DFT results

Al2GaScN4 in Pm, Zn_Ga, 1 in every 4 substituted / LDA+U / M_tot per cell: 0.999 Bohr magnetons / highest spin moment of any atom: 0.138 Bohr magnetons
Cd4Se3Te in P3m1, Sb substituting for Cd (site 2 of 4), 1 in 16 / BLYP+D3(BJ) (remark: doubtful: the moment doesn't fit the electron count, so bands are partly filled on this k-mesh) / M_tot per cell: 0.554 Bohr magnetons / highest spin moment of any atom: 0.241 Bohr magnetons
CuPt-ordered Ga2PAs in R3m, V_Ga^0 (next to 3 As and 1 P), supercell of 28 atoms / DFT-PBE (remark: doubtful: the moment doesn't fit the electron count, so bands are partly filled on this k-mesh) / M_tot per cell: 0.641 Bohr magnetons / highest spin moment of any atom: 0.107 Bohr magnetons
HfSiO4 in F-43m, neutral Hf vacancy, 24-atom cell / DFT-PBE / M_tot per cell: 4.003 Bohr magnetons / highest spin moment of any atom: 0.675 Bohr magnetons
BiScO3 in R3c, Ti_Sc, 1 in every 6 substituted / DFT-PBEsol (remark: doubtful: the moment doesn't fit the electron count, so bands are partly filled on this k-mesh) / M_tot per cell: 0.813 Bohr magnetons / highest spin moment of any atom: 0.445 Bohr magnetons
InAuBaAs2 in P3m1, V_Ba^0, supercell of 30 atoms / DFT-PBEsol (remark: doubtful) / M_tot per cell: 0.153 Bohr magnetons / highest spin moment of any atom: 0.014 Bohr magnetons
Al2PAs in P3m1, V_As^0, supercell of 36 atoms / DFT-PBE (remark: doubtful: the moment doesn't fit the electron count, so bands are partly filled on this k-mesh) / M_tot per cell: 0.566 Bohr magnetons / highest spin moment of any atom: 0.033 Bohr magnetons
TiSiO4 in I-4, Al_Si, 1 in every 4 substituted / DFT-PBE (remark: doubtful) / M_tot per cell: 0.173 Bohr magnetons / highest spin moment of any atom: 0.010 Bohr magnetons